[LDA on rescaled PBEsol geometries] titanium(III) nitride(335) surface (Fm-3m), bulk-terminated steps on Ti-terminated (111) terraces, most stable edge termination in PBEsol at chemical potentials midway between the elemental limits, lowest-coordinated atom N (CN = 3), N excess of 1.3 per step period versus bulk plus terraces (remark: not checked against measurements): work function = 4.47 eV [expt.: TiN (Fm-3m): work function 4.6 eV]
[GGA-PBEsol] Ni (Fm-3m), (111) surface, unreconstructed (remark: not checked against measurements): work function = 5.21 eV [expt.: work function 5.2 eV ((111) face)]